Formula & System & Theory & Remark & Harmonic wavenumber [cm-1] \\
\hline
(110)-oriented silicon with hydrogen surface termination outside the reaction site & gain peak (mostly the Si-H stretch of SiH bonded to three Si) in the infrared difference spectrum (after less before, reacting groups only, field normal to the surface, 20 cm-1 line width) of the step Cl* + H* → HCl(g) (at two bonded surface atoms (Si-Cl and Ge-H)), 1.3 nm² cell & r2SCAN+rVV10 & the product may have lower forms & 2140 \\
SiO2(101) (α-cristobalite, 4.9 single silanols/nm²) & band of the O-H stretch of OH bonded to Si (one mode per cell) at the reacting site after the step O-H* + Hf(OMe)4 → O-Hf(OMe)3* + MeOH, 1.6 nm² cell & rev-vdW-DF2 & such values missed their lab check in r2SCAN+rVV10; the product may have lower forms & 3670 \\